{"compound": "chalcopyrite MgSnAs₂", "system": "temperature: 300, doping: 20", "method": "scattering in proportion to the density of states in r2SCAN with spin-orbit coupling", "Seebeck coefficient at room temperature and a hole concentration of 10²⁰ cm⁻³ (scattering rate proportional to the DOS) [uV/K]": 62}